First-principles data

According to HSE, Hf₂ZrTiO₈ (C2/m, #12) (+1.5% isotropic strain within the (001) plane) has a theoretical band gap of 4.10 eV. At the r²SCAN-L level, Ir3AgCu2 (P3m1) (+1% biaxial strain in the (10-10) plane) shows a theoretical band gap of 0.00 eV. At the GGA-PBEsol level, Cu₃S₂Se (P4̄m2, #115) shows a theoretical band gap of 0.00 eV. According to HSE, TiPtS₂Se₂ (P3̄m1, #164) (-0.75% isotropic strain within the (112̄0) plane) has a theoretical band gap of 0.26 eV. At the r²SCAN level, W3Pd2 (I4/mmm) shows a theoretical band gap of 0.00 eV. At the GGA-PBEsol level, MgBeZn₂Te₄ (P3m1, #156) shows a theoretical band gap of 1.64 eV. At the PBEsol0 level, Hg₅Se₄Te (R3m, #160) (at the lattice parameters of Cd₅Se₄Te) (remark: doubtful: the k-mesh, or the interpolation on it, may be too coarse) shows a theoretical band gap of 0.24 eV. At the GGA-PBEsol level, PbGe₃ (P4̄m2, #115) (at the lattice parameters of SnGe₃) shows a theoretical band gap of 0.00 eV. At the HSE level, Ag₂ZnGeSe₃Te (Ama2, #40) shows a theoretical band gap of 0.00 eV. According to mBEEF, Y₂ZrO₃ (P3̄m1, #164) has a theoretical band gap of 0.00 eV. At the HSE level, Ti₆Co₄Si₃Ge₃ (Amm2, #38) (at the lattice parameters of Hf₆Co₄Si₃Ge₃) shows a theoretical band gap of 0.00 eV. At the DFT-LDA level, C20H17N3O3 (P1) (at 1.5 GPa) shows a theoretical band gap of 2.83 eV.